DFT results

wurtzite AlN (P63mc), S on N's site next to S on N's site, charge -1, spin 1/2, about Cs symmetry, nucleus: Al with 4 N at 1.88 to 1.91 Å, 3.27 Å from the atom with the most spin by DD-PBE0 on HSE06 geometries (remark: the isotropic part lacks core polarization) → isotropic ²⁷Al HFCC 36.5 MHz, axial part b of the aluminum-27 hyperfine interaction (A∥ = A_iso + 2b) 1.45 MHz